crystal	space group	functional	Fröhlich polaron coupling constant for holes	E_b (hole polaron) [meV]	h⁺ polaron eff. mass [m0]	effective LO phonon energy ħω_LO [meV]
orthorhombic Fe1 S1 Se1	Pmn2₁	DFT (r2SCAN)	0.195	8.9	0.87	45